First-principles data

[r2SCAN meta-GGA] Ba3Ga4Si2 (space group C2/m): average volume per atom = 27.5 A^3/atom